Ni-substituted tetragonal MoSi2(110) (one Mo site, 2.3 Å below the Mo/Si-terminated surface)
functional: r²SCAN+rVV10 on rescaled rev-vdW-DF2 geometries
remark: the same calculation in rev-vdW-DF2 missed its lab check on pure metals
energy change on replacing one Mo with Ni (solid Mo and ferromagnetic solid Ni reservoirs): 2.25 eV
E_segr from a like site at 4.6 Å depth to this site (negative if exothermic): -0.19 eV